DFT results

Task: estimate the DFT (r2SCAN) result for the 121Sb Mössbauer parameters of BaCu2Sb2 [C2/m].
Answer: isomer shift (IS) at the Sb site relative to InSb 0.14 mm/s, Sb Mössbauer quadrupole coupling constant e²qQ -11.42 mm/s, Sb-site V_zz 26.1 ×10²¹ V/m² and η of the EFG at Sb 0.24

Q: What does DFT (r2SCAN) give for the 121Sb Mössbauer parameters of Zr5SbAs2 [I4/mcm]?
A: The isomer shift (IS) at the Sb site relative to InSb is 2.49 mm/s, the Sb Mössbauer quadrupole coupling constant e²qQ is -2.97 mm/s, the Sb-site V_zz is 6.78 ×10²¹ V/m² and the η of the EFG at Sb is 0.00.

Q: What does DFT (r2SCAN) give for the 121Sb Mössbauer parameters of TaSbO4 [Pc]?
A: The isomer shift (IS) at the Sb site relative to InSb is -6.87 mm/s, the Sb Mössbauer quadrupole coupling constant e²qQ is 11.50 mm/s, the Sb-site V_zz is -26.2 ×10²¹ V/m² and the η of the EFG at Sb is 0.13.

Q: What does r²SCAN+rVV10 give for the 121Sb Mössbauer parameters of BaCdSbI [R-3m]?
A: The isomer shift (IS) at the Sb site relative to InSb is 0.83 mm/s, the Sb Mössbauer quadrupole coupling constant e²qQ is 3.21 mm/s, the Sb-site V_zz is -7.32 ×10²¹ V/m² and the η of the EFG at Sb is 0.00.

Task: estimate the DFT (r2SCAN) result for the 121Sb Mössbauer parameters of Co2NiSb6 [P-31m].
Answer: isomer shift (IS) at the Sb site relative to InSb -0.77 mm/s, Sb Mössbauer quadrupole coupling constant e²qQ -9.47 mm/s, Sb-site V_zz 21.6 ×10²¹ V/m² and η of the EFG at Sb 0.21

Q: What does r²SCAN+rVV10 give for the 121Sb Mössbauer parameters of LaYSbTe [R3m]?
A: The isomer shift (IS) at the Sb site relative to InSb is 1.44 mm/s, the Sb Mössbauer quadrupole coupling constant e²qQ is -0.61 mm/s, the Sb-site V_zz is 1.38 ×10²¹ V/m² and the η of the EFG at Sb is 0.00.

Q: What does DFT (r2SCAN) give for the 121Sb Mössbauer parameters of Mg2Pt3Sb [R-3m]?
A: The isomer shift (IS) at the Sb site relative to InSb is 2.73 mm/s, the Sb Mössbauer quadrupole coupling constant e²qQ is 2.32 mm/s, the Sb-site V_zz is -5.29 ×10²¹ V/m² and the η of the EFG at Sb is 0.00.

Task: estimate the r²SCAN+rVV10 result for the 121Sb Mössbauer parameters of BiSbTe3 [P2_1/m].
Answer: isomer shift (IS) at the Sb site relative to InSb -6.53 mm/s, Sb Mössbauer quadrupole coupling constant e²qQ 1.34 mm/s, Sb-site V_zz -3.05 ×10²¹ V/m² and η of the EFG at Sb 0.71

Task: estimate the r²SCAN+rVV10 result for the 121Sb Mössbauer spectrum of Rb3YSb2Se6 [C2/m].
Answer: isomer shift (IS) at the Sb site relative to InSb -8.35 mm/s, Sb Mössbauer quadrupole coupling constant e²qQ 0.51 mm/s, Sb-site V_zz -1.16 ×10²¹ V/m² and η of the EFG at Sb 0.01

Task: estimate the r²SCAN+rVV10 result for the 121Sb Mössbauer parameters of CuSbS2 [C2/c].
Answer: isomer shift (IS) at the Sb site relative to InSb -4.83 mm/s, Sb Mössbauer quadrupole coupling constant e²qQ 10.21 mm/s, Sb-site V_zz -23.3 ×10²¹ V/m² and η of the EFG at Sb 0.14

Q: What does DFT (r2SCAN) give for the 121Sb Mössbauer parameters of Ti8PdSi2Sb4 [I-42m]?
A: The isomer shift (IS) at the Sb site relative to InSb is 1.88 mm/s, the Sb Mössbauer quadrupole coupling constant e²qQ is -2.82 mm/s, the Sb-site V_zz is 6.42 ×10²¹ V/m² and the η of the EFG at Sb is 0.89.

Task: estimate the r²SCAN+rVV10 result for the 121Sb Mössbauer parameters of Fr2NaSbBr6 [Fm-3m].
Answer: isomer shift (IS) at the Sb site relative to InSb -9.94 mm/s and Sb Mössbauer quadrupole coupling constant e²qQ 0.00 mm/s